BiSBr (bismuth thiobromide) (space group P21/m, No. 11) was studied in rVV10, where its hole mass (harmonic mean over directions) equals 1.795 m_e.

Within r²SCAN, the (11-20) surface of FeCo7 (space group P-6m2) (4.9 Å film) is found to have a spin polarisation near the Fermi level of -66.09 % and a largest spin moment on one atom of 3.216 μB.

A (10-10) slab of Sc3 Si2 Zn4 (space group P-62m, No. 189) (d_slab = 5.6 Å) was studied in HSE06, where its computed band gap equals 0.00 eV.

Zn replacing In (ZnIn) (site 1 of 6) in As2 In6 N3 P1 (space group P3m1, No. 156) (site fraction 1/18) was studied in r²SCAN, where its lattice constant a equals 3.831 Å, its lattice constant c equals 19.53 Å, its mean distance from the doped site to its 4 nearest neighbours equals 2.236 Å and its change in volume per atom equals -2.006 %.

Within optB88-vdW, a (11-20) slab of Ag2 Ba1 Sr1 Zn2 (space group P-3m1, No. 164) (d_slab = 9.2 Å) is found to have a work function of 2.26 eV.

Neutral antisite In on the vanadium sublattice (In_V) in InVO4 (indium orthovanadate) (space group Pnc2, No. 30) (24-site supercell) was studied in PBEsol+U, where its net spin moment of the cell equals 2 μB and its largest spin moment on one atom equals 0.226 μB.

Within PBEsol, a neutral Pb vacancy (next to 1 As and 5 I) in Pb4AsI5 (space group P-1) (30-atom cell, from the pure elements) (remark: doubtful) is found to have a defect formation energy of 1.97 eV.

Within r²SCAN, a (100) slab of C1 S3 Sc4 (space group I4/mmm, No. 139) (d_slab = 12.6 Å) is found to have a work function of 2.75 eV.

A (110) slab of Co4 Ni1 Pt1 (space group Pmm2, No. 25) (d_slab = 6.2 Å) was studied in HSE06, where its computed band gap equals 0.00 eV.

Within SG4, the (100) surface of Au7CuAl2 (space group I4/mmm) (8.3 Å film) (remark: doubtful: it includes the strain energy of another functional's geometry) is found to have a surface energy of 1.06 J/m².

F7 Lu2 Tl1 (space group Cmmm, No. 65) was studied in r²SCAN, where its volume equals 16.3 Å³ per atom.

Mo replacing W (MoW) in Bi2WO6 (bismuth tungsten oxide) (space group Aea2, No. 41) (site fraction 1/4) was studied in HSE06, where its computed widest gap near the Fermi level equals 3.492 eV and its computed gap between filled and empty levels equals 3.492 eV.